PbGeS3 (space group Cm)
functional: DFT-LDA
energy of formation: -0.31 eV/atom

TaSi3C4 (space group P3m1)
functional: r²SCAN+rVV10
remark: doubtful: it includes the strain energy of another functional's geometry
energy of formation: -0.15 eV/atom